formula, space group, case, theory, remark, result
3C-SiC, F-43m, "Cu on C's site, neutral, 3 unpaired electrons, 1e20 defects/cm³", r2SCAN + T-matrix and Boltzmann transport, this method missed its lab check; leaves out scattering by the defect's spin or reorientation, mean phonon-defect scattering rate τ⁻¹ at a frequency of 2 THz 0.60 ns⁻¹; mean phonon-defect scattering rate τ⁻¹ at a frequency of 3 THz 7.4 ns⁻¹; mean phonon-defect scattering rate τ⁻¹ at a frequency of 4 THz 370 ns⁻¹; mean phonon-defect scattering rate τ⁻¹ at a frequency of 6 THz 63 ns⁻¹; mean phonon-defect scattering rate τ⁻¹ at a frequency of 8 THz 100 ns⁻¹; mean phonon-defect scattering rate τ⁻¹ at a frequency of 12 THz 110 ns⁻¹
c-diindium trioxide, -, "Pb replacing In, C2-symmetric In site, charge +1, no free-carrier scattering, 1e20 defects/cm³", r2SCAN + T-matrix and Boltzmann transport, this method missed its lab check on dopants that give free carriers; the defect's scattering is probably a little low, mean phonon-defect scattering rate τ⁻¹ at a frequency of 0.5 THz 0.013 ns⁻¹; mean phonon-defect scattering rate τ⁻¹ at a frequency of 1 THz 0.22 ns⁻¹; mean phonon-defect scattering rate τ⁻¹ at a frequency of 1.5 THz 1.4 ns⁻¹; mean phonon-defect scattering rate τ⁻¹ at a frequency of 2 THz 6.8 ns⁻¹; mean phonon-defect scattering rate τ⁻¹ at a frequency of 3 THz 35 ns⁻¹; mean phonon-defect scattering rate τ⁻¹ at a frequency of 4 THz 32 ns⁻¹
bromellite (beryllium monoxide), -, "B interstitial defect, charge +3, no free-carrier scattering, 1e20 defects/cm³", HSE06 (partly with r2SCAN force constants) + T-matrix and Boltzmann transport, the same calculation in r2SCAN missed its lab check on dopants that give free carriers; the defect's scattering is probably a little low, mean phonon-defect scattering rate τ⁻¹ at a frequency of 3 THz 0.83 ns⁻¹; mean phonon-defect scattering rate τ⁻¹ at a frequency of 4 THz 4.2 ns⁻¹; mean phonon-defect scattering rate τ⁻¹ at a frequency of 6 THz 74 ns⁻¹; mean phonon-defect scattering rate τ⁻¹ at a frequency of 8 THz 77 ns⁻¹; mean phonon-defect scattering rate τ⁻¹ at a frequency of 12 THz 170 ns⁻¹; mean phonon-defect scattering rate τ⁻¹ at a frequency of 16 THz 240 ns⁻¹
wurtzite ZnO, P63mc, "Ce on Zn's site, charge +2, no free-carrier scattering, 1e20 defects/cm³", HSE06 (partly with r2SCAN force constants) + T-matrix and Boltzmann transport, the same calculation in r2SCAN missed its lab check on dopants that give free carriers; the defect's scattering is probably a little low; the longest shear waves are probably too slow, mean phonon-defect scattering rate τ⁻¹ at a frequency of 0.5 THz 0.80 ns⁻¹; mean phonon-defect scattering rate τ⁻¹ at a frequency of 1 THz 19 ns⁻¹
zinc telluride, F-43m, "Si replacing Te, charge -2, no free-carrier scattering, 1e20 defects/cm³", PBEsol (partly with r2SCAN force constants) + T-matrix and Boltzmann transport, the same calculation in r2SCAN missed its lab check on dopants that give free carriers; the defect's scattering is probably a little low; the change in the bonds probably reaches beyond the atoms calculated, mean phonon-defect scattering rate τ⁻¹ at a frequency of 0.5 THz 0.081 ns⁻¹; mean phonon-defect scattering rate τ⁻¹ at a frequency of 1 THz 2.1 ns⁻¹; mean phonon-defect scattering rate τ⁻¹ at a frequency of 1.5 THz 47 ns⁻¹; mean phonon-defect scattering rate τ⁻¹ at a frequency of 2 THz 38 ns⁻¹
wurtzite indium mononitride, -, "vanadium replacing In, charge +2, no free-carrier scattering, 1e20 defects/cm³", HSE06 (partly with r2SCAN force constants) + T-matrix and Boltzmann transport, "the same calculation in r2SCAN missed its lab check on dopants that give free carriers; the defect's scattering is probably a little low; the change in the bonds probably reaches beyond the atoms calculated; from a small supercell, whose images affect the defect strongly", mean phonon-defect scattering rate τ⁻¹ at a frequency of 0.5 THz 0.014 ns⁻¹; mean phonon-defect scattering rate τ⁻¹ at a frequency of 1 THz 0.23 ns⁻¹; mean phonon-defect scattering rate τ⁻¹ at a frequency of 1.5 THz 1.4 ns⁻¹; mean phonon-defect scattering rate τ⁻¹ at a frequency of 2 THz 5.4 ns⁻¹; mean phonon-defect scattering rate τ⁻¹ at a frequency of 3 THz 45 ns⁻¹; mean phonon-defect scattering rate τ⁻¹ at a frequency of 4 THz 76 ns⁻¹
IGZO, R3m, "Ta replacing Ga, ordered model, charge +2, no free-carrier scattering, 1e20 defects/cm³", PBEsol (partly with r2SCAN force constants) + T-matrix and Boltzmann transport, "the same calculation in r2SCAN missed its lab check on dopants that give free carriers; the defect's scattering is probably a little low; the real, disordered material conducts heat much less well", mean phonon-defect scattering rate τ⁻¹ at a frequency of 2 THz 19 ns⁻¹
cubic indium monoarsenide, F-43m, "Pb replacing In, charge +1, no free-carrier scattering, 1e20 defects/cm³", r2SCAN + T-matrix and Boltzmann transport, this method missed its lab check on dopants that give free carriers; the defect's scattering is probably a little low; the host's gap nearly or wholly closes in this functional, mean phonon-defect scattering rate τ⁻¹ at a frequency of 0.5 THz 0.049 ns⁻¹; mean phonon-defect scattering rate τ⁻¹ at a frequency of 1 THz 2.0 ns⁻¹; mean phonon-defect scattering rate τ⁻¹ at a frequency of 1.5 THz 34 ns⁻¹; mean phonon-defect scattering rate τ⁻¹ at a frequency of 2 THz 14 ns⁻¹
diamond cubic elemental silicon, Fd-3m, "substitutional Ba, charge +1, 1 unpaired electron, Ba relaxed off the site, no free-carrier scattering, 1e20 defects/cm³", r2SCAN + T-matrix and Boltzmann transport, "this method missed its lab check on dopants that give free carriers; leaves out scattering by the defect's spin or reorientation; rough, as an atom is too loosely held to be harmonic", mean phonon-defect scattering rate τ⁻¹ at a frequency of 1 THz 3.1 ns⁻¹; mean phonon-defect scattering rate τ⁻¹ at a frequency of 1.5 THz 260 ns⁻¹; mean phonon-defect scattering rate τ⁻¹ at a frequency of 2 THz 190 ns⁻¹; mean phonon-defect scattering rate τ⁻¹ at a frequency of 3 THz 100 ns⁻¹; mean phonon-defect scattering rate τ⁻¹ at a frequency of 4 THz 210 ns⁻¹; mean phonon-defect scattering rate τ⁻¹ at a frequency of 6 THz 200 ns⁻¹
zinc-blende GaSb, F-43m, "interstitial Mg, charge +2, no free-carrier scattering, 1e20 defects/cm³", PBEsol (partly with r2SCAN force constants) + T-matrix and Boltzmann transport, the same calculation in r2SCAN missed its lab check on dopants that give free carriers; the defect's scattering is probably a little low; the host's gap nearly or wholly closes in this functional, mean phonon-defect scattering rate τ⁻¹ at a frequency of 0.5 THz 0.013 ns⁻¹; mean phonon-defect scattering rate τ⁻¹ at a frequency of 1 THz 0.59 ns⁻¹; mean phonon-defect scattering rate τ⁻¹ at a frequency of 1.5 THz 22 ns⁻¹; mean phonon-defect scattering rate τ⁻¹ at a frequency of 2 THz 40 ns⁻¹; mean phonon-defect scattering rate τ⁻¹ at a frequency of 3 THz 56 ns⁻¹